{"formula": "ordered Ga0.25Al0.75Sb(110) surface", "sg": "P-43m", "case": "top layer Al2Sb2, then GaAlSb2, from the bulk band edges", "xc": "r²SCAN+rVV10", "ionization potential [eV]": 4.97}